amorphous HfO<sub>2</sub> film surface with an areal OH density of 6.7/nm², reaction O-[C6H11]* + HfCp(NMe2)3 → O-Hf(C5H5)(NMe2)2* + [C6H11]NMe2 (HfCp(NMe2)3 = (cyclopentadienyl)tris(dimethylamido)hafnium) at a full inhibitor layer of 3-hexyne (bound by hexyne + H* → C6H11*; 2.5 per nm²), 1.19 nm² periodic slab model; r²SCAN+rVV10 (remark: not checked against measurements; a higher saddle may lie on the way; an unconfirmed saddle; one patch of a glass that a learned potential made); energy of the transition state with respect to the separated reactants: 1.51 eV; reaction barrier from the adsorbed state: 2.28 eV
a-SiO<sub>2</sub> with F at an areal density of 4.1 × 10¹⁴ cm⁻², etch step (*O)2SiF2 + HF(g) + HF(g) → (*O)SiF3 + *OH + HF(g) (HF breaking the Si-O back bond, with a second HF as the proton's relay), fourfold-coordinated Si, initially 1.56/1.58 Å from its F neighbors and 1.60/1.61 Å from its O neighbors, 1.61 Å bond dissociates, 1.45 nm² simulation cell; HSE06-D3(BJ)//r²SCAN+rVV10 with a CCSD(T) cluster correction (remark: r2SCAN+rVV10 missed its lab check on barriers; one patch of a glass that a learned potential made; one site of one small amorphous model; the surface is metastable, as it has a lower form); energy of the transition state with respect to the infinitely separated reactants: 0.35 eV; backward barrier from the surface-bound products: 1.10 eV
pristine Ru(0001), reaction Ru(dmbd)(CO)3 → C9H9O3Ru* + H* (by C-H scission; Ru(dmbd)(CO)3 = tricarbonyl(2,3-dimethylbutadiene)ruthenium) at a full inhibitor layer of acetic acid (bound by AcOH → C2H3O2* + ½ H2; 7.6 per nm²), 1.57 nm² periodic slab model; r²SCAN+rVV10 (remark: not checked against measurements; from a constrained structure, not a true saddle; the inhibitors move aside, over an unknown barrier); energy of the transition state with respect to the separated reactants: 4.73 eV; reaction barrier from the adsorbed state: 5.17 eV; inhibitor-induced shift in transition-state energy (inhibited minus uninhibited surface, each at its best site): 8.58 eV
amorphous Al2O3 with 7.2 OH per nm², reaction Mo(CO)6 → Mo(CO)5* + CO at a full inhibitor layer of 1,2,4-triazole (bound by triazole + OH* → C2H2N3* + H2O; 2.7 per nm²), 1.11 nm² cell; r²SCAN+rVV10 (remark: not checked against measurements; one patch of a glass that a learned potential made; the slab has a lower form); energy of the transition state with respect to the separated reactants: 0.75 eV; reaction barrier from the adsorbed state: 1.54 eV; ΔE<sub>rxn</sub> (separated reactants → adsorbed products): 0.28 eV; reaction energy from the separated reactants to the separated products: 0.60 eV
pristine W(110), reaction Mo(PhEt)2 → C16H19Mo* + H* (by C-H scission; Mo(PhEt)2 = bis(ethylbenzene)molybdenum) at a full inhibitor layer of ethanol (bound by EtOH → C2H5O* + ½ H2; 6.7 per nm²), 1.48 nm² periodic slab model; r²SCAN+rVV10 (remark: not checked against measurements; an unconfirmed saddle); energy of the transition state with respect to the separated reactants: 1.73 eV; reaction barrier from the adsorbed state: 2.46 eV; inhibitor-induced shift in transition-state energy (inhibited minus uninhibited surface, each at its best site): 5.64 eV
β-Si<sub>3</sub>N<sub>4</sub>(0001) with 6.0 × 10¹⁴ cm⁻² OH and 6.0 × 10¹⁴ cm⁻² NH, reaction O-H* + HfCpCl3 → O-HfCl3* + CpH (HfCpCl3 = trichloro(cyclopentadienyl)hafnium), 1.50 nm² periodic slab model; HSE06-D3(BJ)//r²SCAN+rVV10 (remark: r2SCAN+rVV10 missed its lab check on barriers; the slab has a lower form); energy of the transition state with respect to the separated reactants: 0.51 eV